Calculated properties

Within r2SCAN+rVV10, BeZnTe<sub>2</sub> [Cm, No. 8] (T = 600 K) is found to have an a-axis lattice thermal conductivity of 6.0 W m-1 K-1, a b-direction phonon thermal conductivity k<sub>ph</sub> of 7.9 W m-1 K-1 and a κ<sub>L</sub>,c of 6.8 W m-1 K-1. Al<sub>7</sub>Ca<sub>6</sub>O<sub>16</sub> [I-43d, No. 220] (T = 300 K) was studied in DFT (r2SCAN) (remark: metallic, and in good metals electrons carry most of the heat; the lattice part leaves out scattering by electrons, so may be too high), where its phonon thermal conductivity equals 4.5 W m-1 K-1, its lattice thermal conductivity κ<sub>l</sub> in the absence of isotopic disorder equals 4.5 W m-1 K-1, its lattice thermal conductivity of a polycrystal with 100 nm grains equals 2.8 W m-1 K-1, its thermal diffusivity α (lattice only) equals 2.2 mm²/s, its constant-volume volumetric heat capacity ρc_v equals 2.01 MJ/(m³ K) and its heat-capacity-weighted anharmonic phonon linewidth as a percentage of frequency equals 2.0.